Computed values

Formula; Symmetry; Functional; Remark; Maximum zone-center phonon frequency (no LO-TO splitting) [cm-1]
TaNbNi; P4/nmm, #129; SevenNet-l3i5 (machine-learned potential); without LO-TO splitting; 236
Sr3Cd2P4; C2/m; DFT (LDA); without LO-TO splitting; 397
K4Na2PBi; P-6m2, #187; DFT (r2SCAN); without LO-TO splitting; 173
scandium niobate (ScNbO4); C2/c, #15; SevenNet-0 (machine-learned potential); without LO-TO splitting; 771
InGaB2N4; P3m1, #156; DFT (r2SCAN); without LO-TO splitting; 1164
C14H24N2NiO15P4; C2/c, #15; r2SCAN+rVV10; without LO-TO splitting; 3445
Fe3Cu; Pm-3m, #221; DFT-PBEsol; without LO-TO splitting; 315
Ca2Ni6SiC; R-3m; MACE-MPA-0 (machine-learned potential); without LO-TO splitting; 558